cyclo-CCH$_2$CH$_2$CHCHCH$_2$CHCH adsorbed on Rh(211) | rev-vdW-DF2 | d$_{min}$(C–Rh), adsorbate C to surface Rh 2.03 angstrom | d$_{max}$(C-C) within the adsorbate 1.54 angstrom